Si-Si bond oxidation of SiF₃-Si(SiH₃)(GeH₃)₂ (SiGe cluster model) by HO₂⁻ in aqueous solution, 3 further explicit waters, etchant at 1 mol/L, multistep oxidation / PBE0-D3(BJ)/SMD//B3LYP-D4 (remark: this method missed its lab check; no saddle was found, so a constrained structure stands in for it) / Gibbs free energy of the first transition state (Si-O bond formation) relative to the separated reactants at 25 °C 30.0 kJ/mol